Within r²SCAN, LaSbSe (P2₁/m) (no spin) is found to have a calculated bandgap energy of 0.00 eV.
Within LDA, HfSeS (R3m) is found to have a magnetic moment per atom of 0.00 μB per atom.
Within r²SCAN, K3Mn4F13 (I4/mmm) is found to have a theoretical density of 3.64 g/cm3, an energy relative to competing phases of 70 meV per atom and a cohesive energy per atom of 4.27 eV atom⁻¹.
CeSc3(BO3)4 (R32) was studied in r²SCAN, where its site magnetic moment (max.) equals 0.96 Bohr magnetons, its magnetization equals 0.05 T and its energy change from FM to the most stable non-FM ordering equals 0.0 meV per magnetic atom.
Within r²SCAN, InGd₂Ge₂ (P4/mbm) is found to have a site magnetic moment (max.) of 7.12 Bohr magnetons, a magnetization of 0.00 T, an absolute value of the spin polarization at E_F of 0.0 % and an energy change from FM to the most stable non-FM ordering of -22 meV per magnetic atom.
Within r²SCAN, Au2In2Ga (P63/mmc) is found to have a rigidity modulus of 10 GPa and a Young's modulus of 28 GPa.
Be₆AsP₃ (C2) was studied in r²SCAN, where its average volume per atom equals 13.5 Å3/atom.
Na2LaBiS4 (C2) was studied in HSE06, where its calculated bandgap energy equals 1.88 eV.
MnSr₂O₃Cl (P4/nmm) was studied in r2SCAN+U, where its theoretical density equals 4.72 g/cm3, its energy relative to competing phases equals 3 meV per atom and its electronic DOS g(E_F) equals 0.12 per eV per atom.
V₃NbO₆ (R3) was studied in r2SCAN+U, where its enthalpy of formation equals -2.60 eV atom⁻¹.
Within r²SCAN, NbIn2 (P4/nmm) is found to have a magnetic moment per atom of 0.00 μB per atom.
KMg(CO₃)(HCO₃)·H₂O (P2₁) was studied in PBE0, where its enthalpy of formation equals -1.65 eV atom⁻¹.